Calculated properties

When CaMnO3 (space group Pnma, No. 62) is calculated with r2SCAN, the lowest optical vibration at Γ is 151 cm⁻¹.
When olivine MnFeSiO4 is calculated with r²SCAN+U, the lowest optical vibration at Γ is 62 cm⁻¹.
We ran r2SCAN on Gd3FeO6 (space group Cmc21, No. 36) and found that its lowest optical vibration at Γ is 74 cm⁻¹.
When orthorhombic YVO3 is calculated with r²SCAN+U, the lowest optical vibration at Γ is 117 cm⁻¹.